Computed values

Formula & Symmetry & Functional & Remark & Magnetic moment per atom [μB/atom] \\
\hline
BaSrCuAlO3Te & P4/nmm & HSE06+D3 & - & 0.00 \\
Mo2Ir2N & P63/mmc & DFT (r2SCAN) & - & 0.00 \\
RbK2GaO(O2)2 & Cmc21 & DFT (r2SCAN) & - & 0.00 \\
Hf8In2Al2N5 & P-3m1 & DFT (r2SCAN) & - & 0.00 \\
CaCu5V2O12 & Pn-3 & DFT (r2SCAN) & - & 0.05 \\
Zr2TaSi2 & Cmmm & DFT (r2SCAN) & - & 0.00 \\
Li2GeO3 & C2/c & DFT (r2SCAN) & - & 0.00 \\
InSn3 & I-42d & r2SCAN+rVV10 & - & 0.00 \\
InWO3 & Pm-3m & DFT (r2SCAN) & the magnetic order is undecided & 0.03 \\
Sc17GaTe9S18 & Imm2 & HSEsol & - & 0.00 \\
YHf6N9 & R-3 & DFT (PBEsol) & - & 0.00 \\
CaPbMgTeO6 & P21 & r2SCAN+rVV10 & - & 0.00 \\